First-principles data

crystal  symmetry  case  theory  electron effective mass [m0]
MgZn4Se4Te  Imm2  -3.6% biaxial strain in (001), no Poisson relaxation  r2SCAN  0.15